Calculated properties

[GGA-PBEsol] Au2MgSc (P4/mmm): longitudinal speed of sound in a polycrystal = 3.702 km/s, transverse speed of sound in a polycrystal = 1.836 km/s, elastic Debye temperature = 233.2 K
[GGA-PBEsol] GaInMn2 (P4/mmm): longitudinal speed of sound in a polycrystal = 5.010 km/s, transverse speed of sound in a polycrystal = 2.747 km/s, elastic Debye temperature = 374.5 K
[PET-OMat-S (machine-learned potential)] W6IrAl (Pm-3): longitudinal speed of sound in a polycrystal = 5.103 km/s, transverse speed of sound in a polycrystal = 2.809 km/s, elastic Debye temperature = 371.8 K
[GGA-PBEsol] Ag2Cu2Ni (Cm): longitudinal speed of sound in a polycrystal = 4.544 km/s, transverse speed of sound in a polycrystal = 2.007 km/s, elastic Debye temperature = 284.8 K
[GGA-PBEsol] Br3CaCl3MgTl2 (P1): longitudinal speed of sound in a polycrystal = 2.908 km/s, transverse speed of sound in a polycrystal = 1.496 km/s, elastic Debye temperature = 164.0 K
[GGA-PBEsol] Fr2Cs2CuBr3 (Cmmm): longitudinal speed of sound in a polycrystal = 1.993 km/s, transverse speed of sound in a polycrystal = 1.067 km/s, elastic Debye temperature = 97.85 K
[PET-OMAD-S (machine-learned potential)] AlMoTi2 (Fm-3m): longitudinal speed of sound in a polycrystal = 5.986 km/s, transverse speed of sound in a polycrystal = 2.821 km/s, elastic Debye temperature = 379.8 K
[PET-OMat-S (machine-learned potential)] HfMgNiZn (F-43m): longitudinal speed of sound in a polycrystal = 4.428 km/s, transverse speed of sound in a polycrystal = 2.333 km/s, elastic Debye temperature = 308.1 K
[GGA-PBEsol] BaCuGaZn2 (Imm2): longitudinal speed of sound in a polycrystal = 3.270 km/s, transverse speed of sound in a polycrystal = 1.292 km/s, elastic Debye temperature = 159.6 K
[r²SCAN] MgCdSi2P4 (I-4): longitudinal speed of sound in a polycrystal = 6.601 km/s, transverse speed of sound in a polycrystal = 3.608 km/s, elastic Debye temperature = 434.2 K
[r²SCAN] In4BiN3 (P-43m): longitudinal speed of sound in a polycrystal = 4.029 km/s, transverse speed of sound in a polycrystal = 1.689 km/s, elastic Debye temperature = 209.2 K
[GGA-PBEsol] Cd2Te3Zn (Cmc2_1): longitudinal speed of sound in a polycrystal = 3.358 km/s, transverse speed of sound in a polycrystal = 1.677 km/s, elastic Debye temperature = 176.6 K